{"formula": "tetragonal Cd3 Pb1 S3 Se1", "sg": "P4/mmm", "xc": "HSE06", "density of states N(E) averaged over approximately E_F ± 0.2 eV [states/eV per atom]": 0.080}
{"formula": "A15 Ta3Au", "sg": "Pm-3n", "case": "-3% biaxial strain in the (111) plane", "xc": "LDA", "density of states N(E) averaged over approximately E_F ± 0.2 eV [states/eV per atom]": 1.299}
{"formula": "orthorhombic As2 Fe1 Nb4 Zr2", "sg": "Amm2", "xc": "PBEsol", "density of states N(E) averaged over approximately E_F ± 0.2 eV [states/eV per atom]": 0.502}
{"formula": "tetragonal Au1 Bi1 Sn1", "sg": "I4mm", "xc": "rev-vdW-DF2", "density of states N(E) averaged over approximately E_F ± 0.2 eV [states/eV per atom]": 0.423}
{"formula": "WAs2", "sg": "Cmc21", "xc": "PBEsol", "density of states N(E) averaged over approximately E_F ± 0.2 eV [states/eV per atom]": 0.211}
{"formula": "cubic Pt1 V1", "sg": "Pm-3m", "xc": "PBEsol", "density of states N(E) averaged over approximately E_F ± 0.2 eV [states/eV per atom]": 1.779, "Fermi velocity averaged over the Fermi surface [10⁵ m/s]": 3.054, "spin polarization P close to the Fermi level [%]": 42.00, "largest local spin magnetic moment μ_spin [Bohr magnetons]": 1.514}
{"formula": "tetragonal Ni1 Ti1 Zn5", "sg": "P4/mmm", "case": "+2.4% biaxial strain in the (001) plane, other dimensions held", "xc": "MS1", "density of states N(E) averaged over approximately E_F ± 0.2 eV [states/eV per atom]": 0.439}
{"formula": "SrPt2As", "sg": "I-42d", "xc": "r2SCAN", "density of states N(E) averaged over approximately E_F ± 0.2 eV [states/eV per atom]": 0.271}